Computed values

Calculations on SrCdTi2N4 (space group P4mm) with WC (remark: doubtful: the gap is so narrow that the bands may be inverted) yield a hole mass (harmonic mean over directions) of 0.391 m_e.
With DFT-r2SCAN, we obtain for Ag2GeS3 (space group Cc) ((001) in-plane biaxial strain of +1.5%) a hole mass (harmonic mean over directions) of 0.590 m_e, an energy relative to the unstrained cell of 2.490 meV/atom and a mean in-plane stress, positive in tension of 1.270 GPa.
Calculations on F6LiPRb2 (space group Fm-3m) with MGGAC (remark: doubtful) yield a hole mass (harmonic mean over directions) of 2.674 m_e.
Calculations on AgBaPSe4 (space group I-4) with MGGAC (remark: doubtful) yield a hole mass (harmonic mean over directions) of 2.437 m_e.
With r2SCAN+rVV10, we obtain for C18H4F4N4S4 (space group P-1) (at 1.5 GPa) a hole mass (harmonic mean over directions) of 1.395 m_e.
Calculations on C8H4Cr2S8P2 (space group Cmce) with mBEEF yield a hole mass (harmonic mean over directions) of 1.430 m_e.
With DFT-r2SCAN, we obtain for AlGaMgS3Se (space group Cm) (remark: doubtful) a hole mass (harmonic mean over directions) of 1.593 m_e.
With TM, we obtain for Ga2AlB2N5 (space group Imm2) (remark: doubtful) a hole mass (harmonic mean over directions) of 0.805 m_e.
With DFT-r2SCAN, we obtain for Mg3Zn3S5Se (space group P1) a hole mass (harmonic mean over directions) of 0.576 m_e.
Calculations on HfZr2S3Se3 (space group R3) (-0.5% uniaxial strain along [11-20]) with rev-vdW-DF2 yield a hole mass (harmonic mean over directions) of 0.289 m_e, an energy relative to the unstrained cell of 0.240 meV/atom and a uniaxial stress, positive in tension of -0.583 GPa.
Calculations on S2SeSn4Te (space group R3m) with TASK (remark: doubtful) yield a hole mass (harmonic mean over directions) of 0.109 m_e.
With DFT-r2SCAN, we obtain for NbO9Sr4Ta (space group P3c1) (remark: doubtful) a hole mass (harmonic mean over directions) of 5.200 m_e.
With vdW-DF-C09, we obtain for BaBiHgNa (space group F-43m) ((111) in-plane biaxial strain of +1%) (remark: doubtful) a hole mass (harmonic mean over directions) of 0.209 m_e.
With DFT-r2SCAN, we obtain for Hg3Pb2Rb2S8 (space group P-1) a hole mass (harmonic mean over directions) of 1.190 m_e.
With GFN1-xTB (tight binding), we obtain for O8SnTi3 (space group P2) (uniaxial strain ε = -0.75% along [100]) a hole mass (harmonic mean over directions) of 1.155 m_e, an energy relative to the unstrained cell of 0.301 meV/atom and a uniaxial stress, positive in tension of -1.461 GPa.
With DFT-r2SCAN, we obtain for F6LiRbRh (space group P312) (remark: doubtful) a hole mass (harmonic mean over directions) of 7.441 m_e.
Calculations on alpha-O (space group C2/m) (-1.5% biaxial strain in the (100) plane) with rVV10 (remark: doubtful) yield a hole mass (harmonic mean over directions) of 4.519 m_e.
With SG4, we obtain for MgSeTe3Zn3 (space group R3m) (in the MgCd3SeTe3 lattice) a hole mass (harmonic mean over directions) of 0.184 m_e.
With vdW-DF-cx, we obtain for BaO2PbS2Zn2 (space group P3m1) a hole mass (harmonic mean over directions) of 1.157 m_e.
With DFT (LDA), we obtain for C4H4N8 (space group P2_1/c) (under an applied pressure of 6 GPa) (remark: doubtful) a hole mass (harmonic mean over directions) of 1.956 m_e.
Calculations on PbMgS2 (space group P3m1) with DFT-r2SCAN yield a hole mass (harmonic mean over directions) of 0.661 m_e.
With mBEEF, we obtain for C10H8N2O2S (space group P-1) (remark: doubtful) a hole mass (harmonic mean over directions) of 3.424 m_e.
Calculations on C6H12N2O4Sn (space group C2/c) with HISS+SOC (remark: doubtful) yield a hole mass (harmonic mean over directions) of 6.256 m_e.
Calculations on SnPbCd2Br4I4 (space group P-1) with r2SCAN+rVV10+SOC yield a hole mass (harmonic mean over directions) of 1.132 m_e.
Calculations on CdMgS2 (space group P3m1) ((10-10) in-plane biaxial strain of +2%) with MS1 yield a hole mass (harmonic mean over directions) of 0.596 m_e, an energy relative to the unstrained cell of 4.887 meV/atom and a mean in-plane stress, positive in tension of 1.749 GPa.
With DFT-r2SCAN, we obtain for Lu3O6Y (space group R-3) a hole mass (harmonic mean over directions) of 1.651 m_e.
With DFT-PBEsol, we obtain for CdLi2MgN2 (space group R3m) a hole mass (harmonic mean over directions) of 0.345 m_e, a shear modulus (Hill average) of 56.72 GPa, a Young's modulus (Hill average) of 142.9 GPa, an elastic constant C11 of 168.8 GPa and an elastic constant C12 of 45.05 GPa.
With DFT-r2SCAN, we obtain for Sr2STe (space group P4/nmm) a hole mass (harmonic mean over directions) of 0.666 m_e.
With AM05, we obtain for GeS4Zn3 (space group Pmm2) a hole mass (harmonic mean over directions) of 0.808 m_e.
With r2SCAN+D3(BJ), we obtain for Hf2S3Se (space group Cm) a hole mass (harmonic mean over directions) of 0.744 m_e.
Calculations on Cd5HgS5Se (space group Cm) with GLLB-SC yield a hole mass (harmonic mean over directions) of 0.411 m_e.
With revTPSS, we obtain for ilmenite-type ZnTiO3 (space group R-3) (+1% uniaxial strain along [0001], other dimensions held) a hole mass (harmonic mean over directions) of 1.407 m_e.